First-principles data

* dissociation of adsorbed SiClI into adsorbed SiI and Cl on Mo/Si-terminated tetragonal MoSi₂(110): harmonic transition-state theory on optB88-vdW//rev-vdW-DF2 (remark: the same calculation in rev-vdW-DF2 missed its lab check on barriers) base-10 logarithm of the forward reaction rate constant in s⁻¹ at 200 °C 8.1, base-10 logarithm of the forward reaction rate constant in s⁻¹ at 300 °C 8.9, base-10 logarithm of the forward reaction rate constant in s⁻¹ at 400 °C 9.4, log10 of the site-normalized backward rate constant in s⁻¹ at unit coverages, 300 °C 7.3
* the reaction CHC* → CH* + C* on Sc/Si-terminated ScSi(010) (axes c < a < b): harmonic transition-state theory on rev-vdW-DF2 (remark: this method missed its lab check on barriers) base-10 logarithm of the forward reaction rate constant in s⁻¹ at 200 °C -4.8, base-10 logarithm of the forward reaction rate constant in s⁻¹ at 300 °C -1.7, base-10 logarithm of the forward reaction rate constant in s⁻¹ at 400 °C 0.5, log10 of the site-normalized backward rate constant in s⁻¹ at unit coverages, 300 °C 3.7
* reaction Ru(C2H5)Cp(CO)2* + O* → Ru(C2H5)(CO)2* + cyclo[CH(O)CHCHCHCH]* on Ru(0001) precovered with 7.5 O per nm², supercell area of 1.59 nm²: harmonic transition-state theory on RPBE//rev-vdW-DF2 (remark: an adsorbed state may be short-lived; the barrier may be far too high, as the path may not begin at the reactant's lowest pose; the barrier may be too low, as DFT didn't follow the whole path; DFT didn't follow the whole path; may be too fast, as any rise to the separated fragments isn't counted) lg(kf/s⁻¹) at 200 °C, site-normalised, unit coverages -15.4, lg(kf/s⁻¹) at 300 °C, site-normalised, unit coverages -10.2, lg(kf/s⁻¹) at 400 °C, site-normalised, unit coverages -6.5
* formation of Ni* and cyclo[C(CHCH₃)CHCHCHCH]* from Ni(cyclo[C(CHCH₃)CHCHCHCH])* on the Ni₂Al₃(10-11) surface terminated by Al atoms: harmonic transition-state theory on rev-vdW-DF2 (remark: this method missed its lab check on barriers; the surface itself rearranges) base-10 logarithm of the forward reaction rate constant in s⁻¹ at 200 °C -0.7, base-10 logarithm of the forward reaction rate constant in s⁻¹ at 300 °C 1.7, base-10 logarithm of the forward reaction rate constant in s⁻¹ at 400 °C 3.3
* dissociation of adsorbed SiH₂I into adsorbed SiH₂ and I on the Co/Si-terminated CoSi₂(110) surface: harmonic transition-state theory on rev-vdW-DF2 (remark: this method missed its lab check on barriers) base-10 logarithm of the forward reaction rate constant in s⁻¹ at 200 °C 12.2, base-10 logarithm of the forward reaction rate constant in s⁻¹ at 300 °C 12.3, base-10 logarithm of the forward reaction rate constant in s⁻¹ at 400 °C 12.3, log10 of the site-normalized backward rate constant in s⁻¹ at unit coverages, 300 °C 9.7
* the reaction CH3CCHCCH3* → CH3CCHCCH2* + H* on Al/Cu-terminated θ-CuAl2(101): harmonic transition-state theory on optB88-vdW//rev-vdW-DF2 (remark: the same calculation in rev-vdW-DF2 missed its lab check on barriers; the surface itself rearranges) base-10 logarithm of the forward reaction rate constant in s⁻¹ at 200 °C 3.1, base-10 logarithm of the forward reaction rate constant in s⁻¹ at 300 °C 4.8, base-10 logarithm of the forward reaction rate constant in s⁻¹ at 400 °C 6.0
* CpRh(COD)* -> (COD)Rh(cyclo[CCHCHCHCH])* + H* on rhodium(211), cod: 1,5-cyclooctadiene: harmonic transition-state theory on rev-vdW-DF2 (remark: this method missed its lab check on barriers; an adsorbate's ring lies on the surface, and has nearly left its metal) base-10 logarithm of the forward reaction rate constant in s⁻¹ at 200 °C 9.7, base-10 logarithm of the forward reaction rate constant in s⁻¹ at 300 °C 10.4, base-10 logarithm of the forward reaction rate constant in s⁻¹ at 400 °C 10.8, log10 of the site-normalized backward rate constant in s⁻¹ at unit coverages, 300 °C -0.6
* reaction Ir(C2H4)2(acac)* → Ir(CH3C(O)CC(CH3)O)(C2H4)2* + H* on Ir(211) precovered with 4.4 Al per nm², 1.82 nm² cell, acac: acetylacetonate: harmonic transition-state theory on RPBE//rev-vdW-DF2 (remark: an adsorbed state may be short-lived; the barrier may be far too high, as the path may not begin at the reactant's lowest pose; may be too fast, as any rise to the separated fragments isn't counted) base-10 logarithm of the forward reaction rate constant in s⁻¹ at 200 °C 13.0, base-10 logarithm of the forward reaction rate constant in s⁻¹ at 300 °C 13.1, base-10 logarithm of the forward reaction rate constant in s⁻¹ at 400 °C 13.1